Simulation summary

OH-terminated m-ZrO2(-111) (4.5 bridging OH nm⁻²), surface Zr atom (bonded to 6 O and H; 1.3 Å below the adsorbate-free surface's top heavy atom) beside the adsorbed product of the step O-H* + SiH2Cl2 → O-SiH2Cl* + HCl, adsorption density 0.75 nm⁻² by r2SCAN ΔSCF on r2SCAN+rVV10 geometries (remark: its lab check passed, but had no case like this; the product may have lower forms; less sure for a transition metal in a compound) -> E_B(Zr 3d5/2) − E_B(substrate Zr 3d5/2) 0.12 eV, Zr 3d5/2 initial-state shift vs. the substrate line 0.07 eV, ΔBE_final(Zr 3d5/2) vs. substrate peak 0.05 eV